Within B2GP-PLYP-D3(BJ)//ωB97X-D3(BJ), gaseous tBu (name: tert-butyl radical) is found to have an ionization energy (adiabatic) of 6.71 eV.
Within CCSD(T)//ωB97X-D3(BJ), gaseous NiCl2(OH2) (name: aquadichloronickel) (remark: not checked against measurements) is found to have an ionization energy (adiabatic) of 10.26 eV, a vertical electron affinity EA_v of 2.17 eV, an adiabatic EA with the anion optimized to a complex of weakly interacting fragments of 2.64 eV and a VDE of the anionic complex of weakly interacting fragments of 3.62 eV.
gaseous WCl4(AsH3) (name: (arsine)tetrachlorotungsten) was studied in ωB97M-V//ωB97X-D3(BJ) (remark: not checked against measurements), where its ionization energy (adiabatic) equals 7.88 eV.
gaseous Ir(NMe2) (name: (dimethylamido)iridium) was studied in B2GP-PLYP-D3(BJ)//ωB97X-D3(BJ) (remark: not checked against measurements; a ground state's spin is unsure), where its ionization energy (adiabatic) equals 7.16 eV.
Within ωB97M-V//ωB97X-D3(BJ), gaseous C4H7N (SMILES C1=NCCC1) (remark: not checked against measurements) is found to have an ionization energy (adiabatic) of 9.13 eV.
Within r2SCAN-D4//ωB97X-D3(BJ), gaseous SiH3 (name: silyl radical) is found to have an ionization energy (adiabatic) of 8.34 eV.
gaseous Hf(tBu)Cl2 (name: (tert-butyl)dichlorohafnium) was studied in ωB97M-V//ωB97X-D3(BJ) (remark: not checked against measurements), where its IE_ad (rearranged cation structure) equals 6.49 eV.
Within CCSD(T)//ωB97X-D3(BJ), gaseous Mo(O)Et (name: ethyloxomolybdenum) (remark: not checked against measurements; a ground state's spin is unsure) is found to have an IE_ad (rearranged cation structure) of 7.15 eV, an electron affinity (adiabatic) of 1.08 eV and a VDE (anion) of 1.10 eV.